First-principles data

Within HSE06 (partly with r2SCAN force constants) + T-matrix and Boltzmann transport, P on Al's site in alpha-Al2O3 (R-3c) (charge +2, no free-carrier scattering, 1e20 defects/cm³, 300 K, relaxation-time approximation) (remark: the same calculation in r2SCAN missed its lab check on dopants that give free carriers; the defect's scattering is probably a little low) is found to have a cut-off frequency below which phonon modes account for 50% of the lattice heat conduction of 4.5 THz and a phonon MFP Λ at κ_cum/κ_L = 50% of 61 nm.
The reaction N-H* + Ta(NtBu)(NMe2)3 → N-Ta(NtBu)(NMe2)2* + HNMe2 (Ta(NtBu)(NMe2)3 = (tert-butylimido)tris(dimethylamido)tantalum) on amorphous Si3N4 with 4.3 NH2 and 4.3 NH per 100 Å² of surface (1.16 nm² supercell) was studied in rev-vdW-DF2//r2SCAN+rVV10 (remark: not checked against measurements; its edge-sharing tetrahedra may be unusually reactive; one patch of a glass that a learned potential made; the slab has a lower form), where its energy change of reaction from isolated reactants to adsorbed products equals -1.17 eV, its ΔE, separated reactants → separated products equals -0.69 eV and its product desorption energy equals 0.48 eV.
Within PBEsol, Si grain boundary diffusion along the Σ9 (221)[1-10] symmetric tilt boundary in fcc Al (remark: the same calculation in r2SCAN missed its lab check) is found to have a ΔE_sub of Si relative to the most stable Si state there of 0.00 eV, an energy of the Si_Al–V_Al pair relative to the most stable Si state there of 0.41 eV and an E(Si interstitial or interstitialcy) − E(most stable Si state there) of 0.23 eV.
An O atom (bonded to 2 In and 2 Ga at 1.91 to 2.18 Å) in a-InGaZnO (In:Ga:Zn = 1:3:2) (pristine structure from quench run 5) was studied in HSE06 on r2SCAN geometries (remark: such values missed their lab check; a learned potential made the glass), where its ¹⁷O QCC (C_Q) equals -0.76 MHz.